Computed values

[r2SCAN] tetragonal TlHo5Te4 (I4/m, tetragonal): mass density = 8.85 g/cm³, ΔE vs. competing phases = -5 meV/atom, DOS(EF) = 0.36 per eV per atom
[r2SCAN, harmonic] monoclinic LiTi3O6 (Cm, monoclinic): r2SCAN frequency of the highest-lying Γ phonon before the LO-TO correction = 667 cm^-1, largest imaginary phonon frequency (r2SCAN, given as negative, 0 if none) = -202 cm^-1, lowest Γ-point optical phonon frequency (r2SCAN, negative if imaginary) = 104 cm^-1, highest frequency in the r²SCAN phonon dispersion = 677 cm^-1, ω_min at cell-doubling q-points (r2SCAN, negative if imaginary) = 68 cm^-1
[r2SCAN] monoclinic Nd2Te4O11 (C2/c, monoclinic): max. principal κL (300 K, BTE, r2SCAN) = 2.93 W m⁻¹ K⁻¹
[HSE06] monoclinic AgCd2AlSe2S2 (Cm, monoclinic): calculated minimum direct energy gap = 1.57 eV
[r2SCAN] triclinic Ag2Mo2O7, (-111) slab: surface energy σ = 0.37 J/m²
[r2SCAN] hexagonal TiMoN2 (P63/mmc, hexagonal): volume = 9.8 A^3/atom
[a photodiode's simulation (drift-diffusion, with HSE06's gap and carriers and r2SCAN's spectrum)] stannite Cu2ZnGeS4 (remark: for evenly absorbed light, since the calculation absorbs none): bandwidth (BW) as a photodiode = 7.63 GHz, J_sat = 1183.1 A/cm²
[r2SCAN] orthorhombic Sc3SiS2 (Immm, orthorhombic): volume = 18.7 A^3/atom
[strained cells' levels (r2SCAN, without spin-orbit coupling)] LuAl3C3 (P63/mmc): deformation potential E_def of the valence band = 3.9 eV
[an index that was given by hand] ZrCoP (Pnma), gap: HSE06, wavelength: 193, period: 100, width: 30, height: 150 (remark: with an index that was given by hand): wire-grid PER at 193 nm = 22.6 dB, wire-grid transmittance T at λ = 193 nm = 35 %, Re(ñ) of the film at 193 nm = 1.88, thin-film extinction coefficient (k) at λ = 193 nm = 2.65
[HSE06] trigonal PbSiO4 (P3121, trigonal): calculated minimum direct energy gap = 3.18 eV
[r2SCAN+U] orthorhombic MgMnO4 (Cmcm, orthorhombic): magnetic moment = 0.17 μB/atom
[r2SCANh] Sr2SiS4 (P21): volume = 24.7 A^3/atom
[HSE06] triclinic HfTiO4 (P-1, triclinic): magnetic moment = 0.00 μB/atom
[phonons alone in PBEsol, at 300 K] rhombohedral Y2AsS (R-3m, rhombohedral): electron λ_mfp(300 K) = 9.9 nm
[r2SCAN] YZr2N3 (I4/mmm): mass density = 6.77 g/cm³, ΔE vs. competing phases = 46 meV/atom, atomisation energy per atom = 6.89 eV per atom, DOS(EF) = 0.25 per eV per atom
[r2SCAN, from the optical spectrum] Mo (Im-3m): free-carrier plasma energy = 8.67 eV [observed: plasma energy = 5.78 eV (from infrared Drude fit, optical)]
[r2SCAN] TcIr3 (P63/mmc), (20-21) surface: work function Φ = 5.28 eV
[PBEsol] cubic ScTi3N4 (Pm-3m, cubic): square-wire resistivity ρ (w = 8 nm, T = 300 K) = 21.4 μΩ·cm
[HSE06+D3] tetragonal PbSbO2Cl (I4mm, tetragonal): calculated band gap = 2.65 eV
[r2SCAN] cubic Mg6SiO8 (Fm-3m, cubic): ε∞ = 2.87, min. optical phonon freq. (Γ point) = 221 cm^-1, highest phonon frequency at Γ with the non-analytical term correction = 806 cm^-1, mean infrared-active phonon frequency = 426 cm^-1
[r2SCAN] Au2GeP2 (C2/m): magnetic moment = 0.00 μB/atom
[r2SCAN+U] tetragonal PbMg30FeO32 (P4/mmm, tetragonal): modulus of rigidity (G) = 120 GPa, modulus of elasticity = 288 GPa
[PBEsol] cubic Sc6Al2N (Fm-3m, cubic): E_f = -0.74 eV per atom